Computed values

clean Ru(0001) surface, surface Ru atom (bonded to H and 9 Ru; level with the adsorbate-free surface's top heavy atom; one of 3 alike) beside the adsorbed product of the step aniline → NHPh* + H* (aniline dissociates at a bond to H), adsorbed at a surface density of 0.99 × 10¹⁴ per cm² | r2SCAN ΔSCF on r2SCAN+rVV10 geometries (remark: its lab check passed, but had no case like this; the product may have lower forms) | core-level Ru 3d5/2 binding energy (from the Fermi level, calibrated to one measured line) 279.68 eV | core-level Ru 3d5/2 binding-energy shift (relative to the substrate's own line) -0.31 eV | initial-state part of the Ru 3d5/2 shift (relative to the substrate's own line) -0.24 eV | final-state (screening) part of the Ru 3d5/2 shift (relative to the substrate's own line) -0.07 eV